Computed values

MS2 predicts that α-GeSe (-3% uniaxial deformation along [001]) has a directional harmonic mean hole mass ⟨1/m<sub>h</sub>*⟩⁻¹ of 0.281 m_0. LAK gives ScSi<sub>2</sub>NbO<sub>8</sub> [I-4m2] ((110) in-plane biaxial strain of -2.4%) a directional harmonic mean hole mass ⟨1/m<sub>h</sub>*⟩⁻¹ of 2.419 m_0, an E<sub>strain</sub> of 14.51 meV per atom and a half-trace of the in-plane stress tensor (compression negative) of -9.023 GPa. r2SCAN predicts that ScTaO4 [P-4m2] (on the lattice of AlTaO4) has a directional harmonic mean hole mass ⟨1/m<sub>h</sub>*⟩⁻¹ of 1.062 m_0. PBE gives Cs<sub>2</sub>NaBr<sub>3</sub> [P-3m1] (remark: doubtful) a directional harmonic mean hole mass ⟨1/m<sub>h</sub>*⟩⁻¹ of 1.395 m_0. r2SCAN gives ordered Ga<sub>0.5</sub>Al<sub>0.5</sub>As [P3m1] ((0001) in-plane biaxial strain of +3.6%) a directional harmonic mean hole mass ⟨1/m<sub>h</sub>*⟩⁻¹ of 0.171 m_0, an E<sub>strain</sub> of 29.93 meV per atom and a half-trace of the in-plane stress tensor (compression negative) of 5.544 GPa. r2SCAN gives an ultrathin sheet of ordered PbS<sub>0.25</sub>Se<sub>0.25</sub>Te<sub>0.5</sub> (remark: doubtful) a directional harmonic mean hole mass ⟨1/m<sub>h</sub>*⟩⁻¹ of 0.176 m_0. WC predicts that ordered In<sub>0.25</sub>Ga<sub>0.25</sub>Al<sub>0.5</sub>N [P-42m] (+1.6% uniaxial deformation along [001]) has a directional harmonic mean hole mass ⟨1/m<sub>h</sub>*⟩⁻¹ of 0.477 m_0. LDA gives β-SiBr<sub>4</sub> ((100) in-plane biaxial strain of +1%) a directional harmonic mean hole mass ⟨1/m<sub>h</sub>*⟩⁻¹ of 2.172 m_0. LDA predicts that h-BN [P63/mmc] (at 1.5 GPa) (remark: doubtful) has a directional harmonic mean hole mass ⟨1/m<sub>h</sub>*⟩⁻¹ of 0.864 m_0. mBJ predicts that LiBaLaTeO6 [F-43m] (at 16 GPa) (remark: doubtful) has a directional harmonic mean hole mass ⟨1/m<sub>h</sub>*⟩⁻¹ of 1.488 m_0. PBEsol predicts that YScTaNbO<sub>8</sub> [P2] (-3.6% uniaxial deformation along [001]) has a directional harmonic mean hole mass ⟨1/m<sub>h</sub>*⟩⁻¹ of 1.797 m_0, an E<sub>strain</sub> of 10.68 meV per atom and a longitudinal stress in uniaxial tension (+) or compression (−) of -7.589 GPa. PBEsol gives GeZrO<sub>4</sub> [P2<sub>1</sub>/m] (-2% uniaxial deformation along [010]) a directional harmonic mean hole mass ⟨1/m<sub>h</sub>*⟩⁻¹ of 2.277 m_0. PBEsol predicts that ordered Ga<sub>0.8</sub>Al<sub>0.2</sub>N [R3m] (+3.38% shear deformation between [1-100] and [0001]) has a directional harmonic mean hole mass ⟨1/m<sub>h</sub>*⟩⁻¹ of 0.444 m_0, an E<sub>strain</sub> of 3.643 meV per atom and a tangential stress of 3.071 GPa. rev-vdW-DF2 gives B<sub>2</sub>NAs [P-6m2] a directional harmonic mean hole mass ⟨1/m<sub>h</sub>*⟩⁻¹ of 0.105 m_0. BLYP predicts that AgAlC<sub>2</sub>O<sub>6</sub> [R-3] (remark: doubtful) has a directional harmonic mean hole mass ⟨1/m<sub>h</sub>*⟩⁻¹ of 3.140 m_0. PBEsol predicts that InScO<sub>3</sub> [P6<sub>3</sub>/mmc] ((0001) in-plane biaxial strain of +1.5%) (remark: doubtful) has a directional harmonic mean hole mass ⟨1/m<sub>h</sub>*⟩⁻¹ of 0.646 m_0. PBEsol gives CaSrO4 [I422] a directional harmonic mean hole mass ⟨1/m<sub>h</sub>*⟩⁻¹ of 1.143 m_0. LDA gives GeSiN2O [Cm] (-1.5% uniaxial strain along [100], other dimensions held) (remark: doubtful) a directional harmonic mean hole mass ⟨1/m<sub>h</sub>*⟩⁻¹ of 3.362 m_0. r2SCAN predicts that CdGaAlSe<sub>4</sub> [I-4] has a directional harmonic mean hole mass ⟨1/m<sub>h</sub>*⟩⁻¹ of 0.970 m_0. PBEsol gives ZrSiN<sub>2</sub>O [Cc] a directional harmonic mean hole mass ⟨1/m<sub>h</sub>*⟩⁻¹ of 1.827 m_0. PBE predicts that GeSi<sub>13</sub> [R3m] (+2% (0001) biaxial strain, out-of-plane dimension fixed) has a directional harmonic mean hole mass ⟨1/m<sub>h</sub>*⟩⁻¹ of 0.213 m_0, an E<sub>strain</sub> of 11.03 meV per atom and a half-trace of the in-plane stress tensor (compression negative) of 4.106 GPa. PBEsol predicts that SrMgHfZrO6 [Pmm2] (remark: doubtful) has a directional harmonic mean hole mass ⟨1/m<sub>h</sub>*⟩⁻¹ of 1.843 m_0. PBE gives KAgSeO<sub>6</sub> [P312] (at 12 GPa) a directional harmonic mean hole mass ⟨1/m<sub>h</sub>*⟩⁻¹ of 2.992 m_0. PBE gives InCrO<sub>3</sub> [R3c] (remark: doubtful) a directional harmonic mean hole mass ⟨1/m<sub>h</sub>*⟩⁻¹ of 3.523 m_0. PBEsol predicts that Ga<sub>2</sub>AsCl [Pmn2<sub>1</sub>] ((001) in-plane biaxial strain of -2%) has a directional harmonic mean hole mass ⟨1/m<sub>h</sub>*⟩⁻¹ of 1.120 m_0, an E<sub>strain</sub> of 2.857 meV per atom and a half-trace of the in-plane stress tensor (compression negative) of -0.779 GPa. PBE gives WMo<sub>2</sub>S<sub>4</sub>Se<sub>2</sub> [P3m1] (+0.75% uniaxial deformation along [1-100]) a directional harmonic mean hole mass ⟨1/m<sub>h</sub>*⟩⁻¹ of 0.902 m_0. LDA gives Cs<sub>2</sub>LiScCl<sub>6</sub> [R-3m] a directional harmonic mean hole mass ⟨1/m<sub>h</sub>*⟩⁻¹ of 1.404 m_0. PBEsol predicts that ordered NaTa<sub>0.5</sub>Nb<sub>0.5</sub>O<sub>3</sub> [P4/mmm] (remark: doubtful) has a directional harmonic mean hole mass ⟨1/m<sub>h</sub>*⟩⁻¹ of 1.642 m_0. LAK gives Na<sub>2</sub>MgSe<sub>2</sub> [Ibam] (-1.2% uniaxial deformation along [001]) (remark: doubtful) a directional harmonic mean hole mass ⟨1/m<sub>h</sub>*⟩⁻¹ of 1.206 m_0. PBE gives Pb<sub>5</sub>SnS<sub>4</sub>Se<sub>2</sub> [C2/m] (remark: doubtful: the gap is so narrow that the bands may be inverted) a directional harmonic mean hole mass ⟨1/m<sub>h</sub>*⟩⁻¹ of 0.122 m_0. r2SCAN gives 19H-SiC [P3m1] ((0001) in-plane biaxial strain of +2.4%) a directional harmonic mean hole mass ⟨1/m<sub>h</sub>*⟩⁻¹ of 0.503 m_0. Measurements on unstrained SiC (phase not stated) find a hole mass of 1 m_e. vdW-DF-cx+U predicts that Mg<sub>6</sub>SSe<sub>5</sub> [Cm] has a directional harmonic mean hole mass ⟨1/m<sub>h</sub>*⟩⁻¹ of 0.601 m_0.